| compound | symmetry | case | method | remark | result |
|---|---|---|---|---|---|
| FeSb2 (iron diantimonide) | - | slab cut parallel to the (010) plane, about 13 Å thick, with arsenic in place of the outermost antimony | DFT-PBEsol | - | average nearest-neighbor distance 2.433 angstrom; out-of-plane distance between the outermost atoms 10.84 angstrom; nearest-neighbour separation between a substitutional atom and the host film 2.279 angstrom |
| (101) CuAl2-type chromium diantimonide surface | - | 10.8 Å thick film | DFT-PBE | - | average nearest-neighbor distance 2.747 angstrom; slab thickness between the outermost nuclei 9.258 angstrom; smallest interatomic separation 2.708 angstrom |
| HfSbCl | P3m1 | sheet, 3 layers | PBE+D3(BJ) | - | average nearest-neighbor distance 2.735 angstrom; out-of-plane distance between the outermost atoms 19.30 angstrom; avg. interlayer spacing 7.568 angstrom |
| (110) Cr2 Mo1 N2 Nb1 surface | P4mm, #99 | 8.5 Å thick film | DFT-PBE | doubtful | average nearest-neighbor distance 2.009 angstrom; slab thickness between the outermost nuclei 6.886 angstrom; smallest interatomic separation 1.925 angstrom |
| rhombohedral chromium tribromide | - | 2D sheet, layer count 2 | r2SCAN+rVV10 | - | average nearest-neighbor distance 2.504 angstrom; out-of-plane distance between the outermost atoms 9.016 angstrom; avg. interlayer spacing 6.144 angstrom |
| 2H-WSSe | P63mc | sheet, 2 layers | PBE+D3(BJ) | - | average nearest-neighbor distance 2.454 angstrom; out-of-plane distance between the outermost atoms 9.510 angstrom; avg. interlayer spacing 6.246 angstrom |
| Al2 Cu1 Mg1 | - | slab cut parallel to the (001) plane, about 7 Å thick, with thallium in place of the outermost aluminum | DFT-PBEsol | - | average nearest-neighbor distance 2.638 angstrom; out-of-plane distance between the outermost atoms 7.431 angstrom; nearest-neighbour separation between a substitutional atom and the host film 2.928 angstrom |
| (001) cubic tin telluride surface | - | 12.6 Å thick film | DFT-PBEsol | - | average nearest-neighbor distance 2.960 angstrom; slab thickness between the outermost nuclei 9.481 angstrom; smallest interatomic separation 2.944 angstrom |
| (100) Cu1 Ta1 Zr1 surface | I4mm, #107 | 7.2 Å thick film | DFT-PBEsol | - | average nearest-neighbor distance 2.707 angstrom; slab thickness between the outermost nuclei 5.835 angstrom; smallest interatomic separation 2.618 angstrom |
| (100) C1 N4 Si2 surface | Aea2, #41 | 11.1 Å thick film | DFT-PBE | - | average nearest-neighbor distance 1.487 angstrom; slab thickness between the outermost nuclei 9.560 angstrom; smallest interatomic separation 1.201 angstrom |
| (010) Cd2 Mg1 Se1 Te2 surface | Cm, #8 | 6.7 Å thick film | DFT-r2SCAN | - | average nearest-neighbor distance 2.645 angstrom; slab thickness between the outermost nuclei 5.008 angstrom; smallest interatomic separation 2.499 angstrom |
| WCrSi4 | Cmmm | (100) surface, 8.9 Å film | DFT (LDA) | doubtful | average nearest-neighbor distance 2.461 angstrom; slab thickness between the outermost nuclei 6.793 angstrom; smallest interatomic separation 2.399 angstrom |
| Ce2NAs | R-3m | (11-20) surface, 7.5 Å film | DFT-PBEsol | - | average nearest-neighbor distance 2.448 angstrom; slab thickness between the outermost nuclei 6.218 angstrom; smallest interatomic separation 2.278 angstrom |
| ordered FeS0.5Se0.5 | P4mm, #99 | 2D sheet, 1 layer thick | rev-vdW-DF2 | - | average nearest-neighbor distance 2.193 angstrom; out-of-plane distance between the outermost atoms 2.611 angstrom; a 3.611 angstrom |
| NiAl (nickel monoaluminide) | - | slab cut parallel to the (110) plane, about 8 Å thick, with copper in place of the outermost aluminum | DFT-PBEsol | - | average nearest-neighbor distance 2.401 angstrom; out-of-plane distance between the outermost atoms 5.940 angstrom; nearest-neighbour separation between a substitutional atom and the host film 2.464 angstrom |
| (001) rutile magnesium fluoride surface | - | 9.3 Å thick film | DFT-PBE | - | average nearest-neighbor distance 1.940 angstrom; slab thickness between the outermost nuclei 7.806 angstrom; smallest interatomic separation 1.892 angstrom |